DFT results

Within HSE06 ΔSCF on r²SCAN+rVV10 geometries, a C atom (in C6H17N3Zr; bonded to 3 H and N; one of 5 alike) of the adsorbed product of the step O-Zr(NMe2)3* + O → O-Zr(NMe2)2(NMeCH2)* + OH (earlier: Zr(NMe2)4 binds at O-H and loses NMe2 as HNMe2) on OH-terminated α-cristobalite SiO2(101) bearing 4.9 single Si–OH groups per square nanometer (0.61 nm⁻² coverage) (remark: its lab check passed, but had no case like this; the product may have lower forms) is found to have a C 1s core ionization energy (relative to the vacuum level of the surface with no adsorbate, calibrated using one experimental peak) of 290.73 eV. A C atom (bonded to 2 H, C and Zn, and to Hf of the surface) of intact adsorbed ZnEt2 on bare monoclinic HfO2(001) (coverage 0.95 per nm²) was studied in PBEsol ΔSCF on r²SCAN+rVV10 geometries (remark: its lab check passed, but had no case like this; the surface is metastable, as it has a lower form), where its C 1s core ionization energy (relative to the vacuum level of the surface with no adsorbate, calibrated using one experimental peak) equals 289.49 eV.